First-principles data

monoclinic Sr2MnMoO6 in P21/c, at 300 K by r²SCAN+U => phonon frequency at 50% of cumulative κ_lat (grain size 100 nm) 66 cm⁻¹, phonon frequency at 90% of cumulative κ_lat (grain size 100 nm) 252 cm⁻¹